{"formula": "ordered Sc0.5In0.5N", "sg": "P3m1", "xc": "HSE06 hybrid DFT", "calculated smallest direct gap [eV]": 1.786}
{"formula": "fergusonite lutetium niobate", "sg": "C2/c", "xc": "r2SCAN meta-GGA", "calculated smallest direct gap [eV]": 4.181}